Formula & Symmetry & Case & Theory & Remark & Result \\
\hline
tetragonal BaPt₂Al₂ (100) surface & P4/nmm, no. 129 & slab thickness = 6.6 Å & r²SCAN & - & mean NN distance 2.653 Å; geometric slab thickness excluding atomic radii 4.879 Å; minimum interatomic distance 2.462 Å \\
orthorhombic LuNiGa₂ & Cmcm, no. 63 & - & HSE06 & - & computed band gap 0.0 eV \\
monoclinic AlGa₃Ge₂O₁₀ & Cm, no. 8 & - & GGA-PBEsol & - & me* 0.29 m_e \\
orthorhombic Pb₄Sn₃S₇ & Imm2, no. 44 & neutral antisite sulfur on the lead sublattice (SPb) (site 3 of 4), pure-element reservoirs, 28-atom supercell & AM05 & doubtful: it includes the strain energy of another functional's geometry & E_f 2.7 eV \\
orthorhombic NiSbAs & Pmn2₁, no. 31 & neutral antisite antimony on the nickel sublattice (SbNi), periodic cell with 24 atoms & r²SCAN & - & density of states within about 0.4 eV of the Fermi energy 0.359 states/eV per atom \\
Cs2CeCl6 & Fm-3m & (111) surface, 6.1 Å film & HISS & - & computed band gap 4.0 eV \\
monoclinic PbCdSn₂Te₄ (010) surface & C2/m, no. 12 & slab thickness = 8.8 Å & r²SCAN & - & specific surface energy 0.2 J/m2 \\
monoclinic Ba₂HgAsBi & Cc, no. 9 & neutral interstitial hydrogen atom (Hᵢ), periodic cell with 30 atoms & HSE06 & - & computed E_gap (HOMO-LUMO) 0.000 eV \\